First-principles data

compound  symmetry  system  theory  result  experiment
MnRh  Pm-3m  -  HSE06  density of states within about 0.2 eV of the Fermi level 0.467 states/eV per atom; spin polarisation near the Fermi level 6.66 %; largest spin moment on one atom 4.309 μB  MnRh (tetragonal CuAu (L1_0) type, P4/mmm): ordered moment 2.3 μB (for Mn, 77 K, neutron diffraction)
tetragonal Zn2Rh2LaB  P4/mmm  -  WC  density of states within about 0.2 eV of the Fermi level 0.337 states/eV per atom  -
HfZr3Pd2  P4mm  -  r²SCAN+SOC  density of states within about 0.2 eV of the Fermi level 0.659 states/eV per atom  -
monoclinic GaPt5  C2/m  -  r2SCAN  density of states within about 0.2 eV of the Fermi level 0.840 states/eV per atom  -
orthorhombic ZnBa2  Amm2  lattice parameters set to Ba2Au values  MS-B86bl  density of states within about 0.2 eV of the Fermi level 0.998 states/eV per atom; mean Fermi velocity 2.572 10⁵ m/s  -
rhombohedral ZnCuSr2  R3m  +2.4% axial strain in the [11-20] direction  r2SCAN  density of states within about 0.2 eV of the Fermi level 0.673 states/eV per atom; mean Fermi velocity 5.152 10⁵ m/s; energy relative to the unstrained cell 1.337 meV/atom; uniaxial stress, positive in tension 0.584 GPa  -
orthorhombic AgPd2Sr2  Immm  -  optB88-vdW  density of states within about 0.2 eV of the Fermi level 0.332 states/eV per atom  -
trigonal Al2Pt3PdZr2  P3m1  -  PBEsol  density of states within about 0.2 eV of the Fermi level 0.576 states/eV per atom; shear modulus (Hill average) 65.67 GPa; Young's modulus (Hill average) 176.2 GPa; elastic constant C11 280.0 GPa; elastic constant C12 157.0 GPa; elastic constant C13 120.9 GPa  -
trigonal Sn2SSeTe2  P3m1  -  rVV10+SOC  density of states within about 0.2 eV of the Fermi level 0.415 states/eV per atom  -
RePt8  I4/mmm  -  rev-vdW-DF2  density of states within about 0.2 eV of the Fermi level 1.294 states/eV per atom  -
cubic Cr2Ta  Fd-3m  -  HSE06  density of states within about 0.2 eV of the Fermi level 0.487 states/eV per atom  -
NbMnTe4  P2/m  on the lattice of IrMnTe4  vdW-DF-cx  density of states within about 0.2 eV of the Fermi level 0.583 states/eV per atom; spin polarisation near the Fermi level 21.90 %; largest spin moment on one atom 3.589 μB  -